Computed values

- freestanding (101)-oriented tetragonal ZrO2 (P42/nmc) thin film with a thickness of 6 cation layers, indexed on a 3.6 × 3.6 × 5.2 Å cell, with 2 H2O taken up on each face, doped with 1 Si for Zr per 45 Å² cell, dopants in the second cation layer: r2SCAN+rVV10 (remark: not checked against measurements) E_sol (α-cristobalite in, m-ZrO2 out) 0.571 eV per Si